First-principles data

* clean Ge(001)-2×1, strained by +1.5% in its plane, reaction SiH2Cl2(g) → SiH2Cl* + Cl* (dissociative adsorption; the two halves go to facing atoms of two dimer rows) at whichever two nearby dimer atoms give the lowest path (bare Ge and bare Ge), 2.64 nm² cell: rev-vdW-DF2//r2SCAN+rVV10 (remark: r2SCAN+rVV10 missed its lab check on barriers) activation barrier (from the adsorbed state) 0.04 eV, transition-state energy (relative to the separated reactants) -0.42 eV, reverse barrier 0.56 eV, overall barrier (largest rise from any state to a later one) 0.04 eV
* bulk monoclinic (P21/c) HfO2, clamped to the polar phase's lattice in its (001) plane, twofold axis a along the polar phase's long axis: RPBE on r2SCAN+rVV10 geometries (remark: not checked against measurements) energy relative to the polar phase at that lattice -77 meV per formula unit
* Sb at an Ta site in a-TaN, averaged over the different sites: DFT (r2SCAN) (remark: a learned potential made the glass) Bader charge of Sb 0.72 e, Bader volume of Sb 17.8 Å³, magnetic moment of Sb 0.0 μB, distance from Sb to its nearest atom 2.18 Å
* gas-phase reaction TiCl3(Me-amd) → TiCl2(Me-amd) + Cl, Me-amd: N,N'-dimethylacetamidinato: PBE0-D3(BJ) Ti-Cl distance to the leaving ligand in the reactant 2.236 Å, total Wiberg-Mayer bond order to the leaving ligand 0.90, relaxed force constant of the bond that breaks 195 N/m, Bader charge on the leaving ligand in the reactant -0.59 e, electronic dissociation energy to unrelaxed fragments 383 kJ/mol